At the PBEsol level, K (110) in Im-3m (7.4 Å film) shows a density of states within about 0.2 eV of the Fermi level of 0.795 states/eV per atom.